Simulation summary

According to r2SCAN+rVV10, BaPb<sub>2</sub>Sn<sub>4</sub>Sr<sub>2</sub> (space group C2/m) has a calculated band gap of 0.00 eV. At the r2SCAN+rVV10 level, SrCoMoN3 (space group P21/c) shows a ΔE<sub>f</sub> of -0.65 eV atom⁻¹. At the r2SCAN+rVV10 level, FeGeTe<sub>3</sub> (space group Cc) shows a cell volume per atom of 30.4 Å³/atom. At the PET-OMat, harmonic, on a structure that the potential relaxed and DFT didn't level, MoNi<sub>4</sub>P (space group P2<sub>1</sub>/m) shows a lowest Γ-point optical phonon frequency from a machine-learned potential (negative if imaginary) of 55 cm^-1, an ω<sub>max</sub>(Γ) (MLIP, no LO-TO splitting) of 399 cm^-1, a lowest phonon frequency at cell-doubling wavevectors from a machine-learning potential (negative if imaginary) of 27 cm^-1, a most negative phonon frequency (MLIP, 0 if no imaginary modes) of 0 cm^-1, a MLIP maximum phonon frequency of 413 cm^-1 and an average phonon frequency from a machine-learning interatomic potential of 215 cm^-1. According to r2SCAN+U, DyO<sub>4</sub>V<sub>2</sub> (space group Fddd) (remark: 4f levels left out) has a calculated band gap of 0.87 eV. At the r²SCAN level, IrTa (space group P4/mmm) shows a magnetic moment per atom of 0.00 μ_B/atom. At the HSE level, Mn<sub>3</sub>N<sub>4</sub>W (space group Pmn2<sub>1</sub>) shows a calculated band gap of 2.84 eV. At the r2SCAN+rVV10 level, BaO<sub>6</sub>STe (space group P2<sub>1</sub>) shows a ΔE<sub>f</sub> of -2.01 eV atom⁻¹.